r2SCAN run on Sr4Cd4SiGe3 (I4mm) finished: electronic DOS in a window of about ±0.4 eV centered on the Fermi energy = 0.202 states/eV per atom
SG4 run on AlNb2MoW2 (C2/m) finished: electronic DOS in a window of about ±0.4 eV centered on the Fermi energy = 0.757 states/eV per atom, energy relative to the composition-weighted average of AlNb2Mo3 and AlNb2W3 in their Cmmm forms = 10.19 meV/atom
r2SCAN run on Sr2Mg2ZnAg3Si4 (Cm) finished: electronic DOS in a window of about ±0.4 eV centered on the Fermi energy = 0.360 states/eV per atom
MS-PBEl run on ZrAlB4 (Pmmm), 1 + 1 superlattice finished: electronic DOS in a window of about ±0.4 eV centered on the Fermi energy = 0.172 states/eV per atom
LDA run on YScAg2 (P4/mmm) finished: electronic DOS in a window of about ±0.4 eV centered on the Fermi energy = 0.946 states/eV per atom
PBEsol run on VPd3 (Fmmm) finished: electronic DOS in a window of about ±0.4 eV centered on the Fermi energy = 0.895 states/eV per atom, near-EF spin polarization = 14.66 %, largest local magnetic moment (spin contribution) = 0.337 μB
HSE06 run on magnetite (triiron tetraoxide) (Fd-3m), +1.5% uniaxial strain along [001] finished: electronic DOS in a window of about ±0.4 eV centered on the Fermi energy = 0.186 states/eV per atom, near-EF spin polarization = -100 %, largest local magnetic moment (spin contribution) = 4.008 μB, strain energy per atom = 0.653 meV/atom, applied uniaxial stress (σ > 0 for tension) = 2.116 GPa; vs expt.: unstrained Fe3O4 (Fd-3m): ordered moment 4 μB (powder, for Fe, 298 K, A (tetrahedral) site, room temperature uncertain)
LDA run on Ge2C (I-4m2) finished: electronic DOS in a window of about ±0.4 eV centered on the Fermi energy = 0.090 states/eV per atom
TM run on Hf2Sn (Fmmm) finished: electronic DOS in a window of about ±0.4 eV centered on the Fermi energy = 0.599 states/eV per atom
HSE06 run on Sc3HfTi2P6 (C2/m) finished: electronic DOS in a window of about ±0.4 eV centered on the Fermi energy = 0.357 states/eV per atom
v2-sregTM run on Al3GaN2As2 (Amm2) finished: electronic DOS in a window of about ±0.4 eV centered on the Fermi energy = 0.160 states/eV per atom
vdW-DF-cx run on barium monosilicide (Pnma) finished: electronic DOS in a window of about ±0.4 eV centered on the Fermi energy = 0.430 states/eV per atom
mBEEF run on β-yttrium trialuminide finished: electronic DOS in a window of about ±0.4 eV centered on the Fermi energy = 0.318 states/eV per atom, relative total energy (P63/mmc phase taken as zero) = 4.73 meV/atom
rev-vdW-DF2 run on V8NiPd (Cmmm) finished: electronic DOS in a window of about ±0.4 eV centered on the Fermi energy = 1.339 states/eV per atom
r2SCAN run on PdNiCuIn (P-1) (remark: doubtful: the average over energy may be far from the value at the Fermi level itself, and can even change the other way) finished: electronic DOS in a window of about ±0.4 eV centered on the Fermi energy = 0.375 states/eV per atom
r2SCAN run on SrRu2Si2 (I4/mmm) finished: electronic DOS in a window of about ±0.4 eV centered on the Fermi energy = 0.373 states/eV per atom, highest Γ-point phonon frequency of the simulation cell = 423.7 1/cm